compound; system; method; Wiberg bond index of the Al–Sb bond to the leaving group; q_IAO(central Al) [e]; IAO partial charge of the leaving antimony atom [e]
second intermediate along the pathway by which H₃PO₄ breaks the Al–Sb bond of Al(OH)₂(H₂O)-SbH₂ (a cluster representing AlSb) in water; "3 further explicit waters, etchant at 1 mol/L, a path on which the metal first binds the new group; at this point: with the bond broken and a new group other than water on the metal"; ωB97M-V/SMD//B3LYP-D4; 0.04; 1.60; -0.43